Simulation summary

Cs2TcFCl5 (I4mm, No. 107) was studied in r²SCAN, where its density of states within about 0.2 eV of the Fermi energy equals 1.611 states/eV per atom. ordered CaHf0.5Ti0.5O3 (I4/m, No. 87) (+0.8% uniaxial strain along [100]) was studied in r²SCAN, where its volume equals 12 A^3/atom. Within r²SCAN, YNb2Al4 (I4/mmm) is found to have a single-crystal elastic constant C33 of 210.4 GPa, a single-crystal elastic constant C44 of 82.87 GPa, a Poisson's ratio (Voigt–Reuss–Hill average) of 0.219, an isotropic aggregate V_P of 6.846 km s⁻¹, a S-wave velocity of the polycrystalline material of 4.104 km s⁻¹ and an elastic-constant Debye temperature T_D of 510.8 K. YCuO3 (R-3c, No. 167) was studied in MS-B86bl, where its density of states within about 0.2 eV of the Fermi energy equals 0.230 states/eV per atom.